Calculated properties

GGA-PBE predicts that LiBiSe2 in P4mm has a density of 6.045 g/cm^3, a nearest-neighbor distance averaged over all atoms of 2.689 angstrom, a lattice parameter a of 4.132 angstrom, a c of 6.015 angstrom and an average Bi-site bond length (5 nearest neighbors) of 2.897 angstrom.
PBE+D3(BJ) predicts that MoS4Ta in P-6m2 has a density of 6.214 g/cm^3, a nearest-neighbor distance averaged over all atoms of 2.434 angstrom, a lattice parameter a of 3.228 angstrom, a c of 12.00 angstrom and an average Mo-site bond length (6 nearest neighbors) of 2.416 angstrom.
In experiments on Nb2O5 (phase not stated), the density is 4.55 g/cm³. r²SCAN gives niobia in Pmmn a density of 4.500 g/cm^3, a nearest-neighbor distance averaged over all atoms of 1.857 angstrom, a lattice parameter a of 3.821 angstrom, a unit cell dimension b of 12.93 angstrom, a c of 3.970 angstrom and a shortest Nb nearest-neighbor distance of 1.780 angstrom.
In the lab, LuC2 (I4/mmm) shows a density of 8.728 g/cm³ (X-ray) and a = 3.563, c = 5.964 Å (CaC2 type, 297 K, neutron diffraction). GGA-PBEsol gives CaC2-type lutetium dicarbide in I4/mmm a density of 8.900 g/cm^3, a nearest-neighbor distance averaged over all atoms of 1.654 angstrom, a lattice parameter a of 3.518 angstrom, a c of 6.000 angstrom and an average Lu-site bond length (10 nearest neighbors) of 2.527 angstrom.
In the lab, SiC (4H, P63mc) shows a density of 3.21 g/cm³. GGA-PBEsol predicts that SiC in Cm has a density of 3.024 g/cm^3, a nearest-neighbor distance averaged over all atoms of 1.784 angstrom, a lattice parameter a of 10.03 angstrom, a unit cell dimension b of 2.913 angstrom, a c of 6.076 angstrom and a conventional unit-cell parameter β of 97.01 degrees.
Experiment gives unstrained CuCr2Se4 (spinel, Fd-3m) a density of 5.818 g/cm³ (ceramic, X-ray density). GGA-PBEsol predicts that CuCr2Se4 in Fd-3m (-0.8% uniaxial strain along [001]) has a density of 6.025 g/cm^3, a nearest-neighbor distance averaged over all atoms of 2.380 angstrom, a minimum first-shell coordination distance d_min of Cu of 2.341 angstrom, a longest Cu–neighbour distance in the first coordination sphere of 2.341 angstrom and a strain averaged over the two transverse directions of 0.278 %.
r²SCAN predicts that PbS2V in P6_3/mmc has a density of 6.628 g/cm^3, a nearest-neighbor distance averaged over all atoms of 2.504 angstrom, a lattice parameter a of 3.277 angstrom, a c of 17.36 angstrom and an average V-site bond length (6 nearest neighbors) of 2.365 angstrom.
GGA-PBEsol predicts that La2PdPtSi4 in Amm2 has a density of 7.378 g/cm^3, a nearest-neighbor distance averaged over all atoms of 2.608 angstrom, a lattice parameter a of 6.534 angstrom, a unit cell dimension b of 4.094 angstrom, a c of 11.64 angstrom and an average Pt-site bond length (6 nearest neighbors) of 2.498 angstrom.
r²SCAN gives Ba3HfZr2O9 in P4/mmm a density of 6.889 g/cm^3, a nearest-neighbor distance averaged over all atoms of 2.264 angstrom, a lattice parameter a of 4.192 angstrom, a c of 12.58 angstrom and an average Zr-site bond length (4 nearest neighbors) of 2.096 angstrom.
Experimentally, K2CoF4 (I4/mmm) has a density of 3.22 g/cm³ and a = 4.074, c = 13.08 Å (tetragonal). GGA-PBEsol gives K2NiF4-type K2CoF4 in I4/mmm a density of 3.360 g/cm^3, a nearest-neighbor distance averaged over all atoms of 2.184 angstrom, a lattice parameter a of 4.019 angstrom, a c of 13.04 angstrom and an average Co-site bond length (6 nearest neighbors) of 2.018 angstrom.
When HfO2 (tetragonal, P42/nmc) is measured, the density is 10 g/cm³. LDA predicts that rutile HfO2 in P42/mnm has a density of 9.567 g/cm^3, a nearest-neighbor distance averaged over all atoms of 2.065 angstrom, a lattice parameter a of 4.789 angstrom, a c of 3.186 angstrom and an average Hf-site bond length (6 nearest neighbors) of 2.068 angstrom.
GGA-PBE gives SbGa4As5 in Cm a density of 5.201 g/cm^3, a nearest-neighbor distance averaged over all atoms of 2.517 angstrom, a lattice parameter a of 7.007 angstrom, a unit cell dimension b of 4.047 angstrom, a c of 17.62 angstrom and a conventional unit-cell parameter β of 97.75 degrees.
GGA-PBE predicts that Ga4PAs2Sb in Pm has a density of 4.936 g/cm^3, a nearest-neighbor distance averaged over all atoms of 2.469 angstrom, a lattice parameter a of 5.795 angstrom, a unit cell dimension b of 4.104 angstrom, a c of 8.225 angstrom and a conventional unit-cell parameter β of 90.04 degrees.
GGA-PBEsol predicts that O6Si2Zr in C2 has a density of 2.861 g/cm^3, a nearest-neighbor distance averaged over all atoms of 1.662 angstrom, a lattice parameter a of 9.922 angstrom, a unit cell dimension b of 4.904 angstrom, a c of 5.811 angstrom and a conventional unit-cell parameter β of 92.25 degrees.
GGA-PBEsol gives Mo4Ta in R-3m a density of 11.58 g/cm^3, a nearest-neighbor distance averaged over all atoms of 2.670 angstrom, a lattice parameter a of 3.004 angstrom, a c of 31.09 angstrom and an average Ta-site bond length (12 nearest neighbors) of 2.884 angstrom.
LDA gives B4Fe2NiPd in Pm a density of 8.189 g/cm^3, a nearest-neighbor distance averaged over all atoms of 1.952 angstrom, a lattice parameter a of 3.978 angstrom, a unit cell dimension b of 3.065 angstrom, a c of 5.325 angstrom and a conventional unit-cell parameter β of 91.48 degrees.